- hydroxylated (-111) surface of monoclinic ZrO2, with 4.5 bridging OH groups per nm², bis(ethylcyclopentadienyl)ruthenium adsorbed on a full inhibitor layer of aniline (bound by aniline + OH* → C6H6N* + H2O; 2.3 per nm²), 1.33 nm² cell: r²SCAN+rVV10 shortest adsorbate–surface H–Zr distance (H of the adsorbate, Zr of the surface) 3.32 Å, height of the precursor's Ru relative to the undisturbed layer's topmost non-H atom 1.5 Å, Q_Bader(adsorbate) 0.00 e